crystal, case, method, remark, length of the hop over the barrier [Å], largest net move of an atom of the glass in the hop over the barrier [Å], barrier of that single hop from its shallower side (at coarser settings) [eV], barrier of that single hop from its deeper side (at coarser settings) [eV]
amorphous SiO2, "one Cl2 molecule, at one cell's bottleneck, in a ring of 7 Si and 7 O atoms, centred 2.2 Å from the nearest atom of the undisturbed glass, closest contact Cl to O 2.79 Å", r2SCAN+rVV10, a learned potential made the glass, 2.4, 0.6, 0.20, 0.58
a-Al2SiO5, "one He atom, at one cell's limiting aperture, a ring window of 4 Al, 2 Si and 6 O atoms, centered 1.73 Å from the closest atom of the undeformed glass, nearest contact He–O 2.11 Å", r2SCAN+rVV10, a learned potential made the glass, 5.8, 0.3, 0.18, 0.71